Simulation summary

DFT (r2SCAN) gives LiAlC (P42/mmc) (no spin) a density of 2.61 g/cm³ and a cohesive energy of 4.28 eV/atom.